Computed values

rev-vdW-DF2 gives the band of the O-H stretch of hydrogen-bonded OH bonded to Si (mixed with the antisymmetric C-H stretch of CH3 bonded to N; C-H stretch of CH3 bonded to N; the lower in wavenumber of 2 such; one mode per cell) at the reacting site before the step O-Mo(NMe2)3* → O-MoH(NMe2)2* + MeN=CH2 (earlier: Mo(NMe2)4 binds at O-H and loses NMe2 as HNMe2) on α-cristobalite SiO2(101) with 4.9 single silanols per nm² (1.6 nm² cell) a ⟨d⟩ of the stretching bonds of 1.014 Å.